Computed values

Zn2SeTe (space group Pm), -2.25% biaxial strain in the (001) plane by HSE06@PBE => calculated E$_{g}$ (direct) 1.887 eV [expt.: unstrained ZnSe0.5Te0.5 (alloy, F-43m): band gap = 2.12 eV]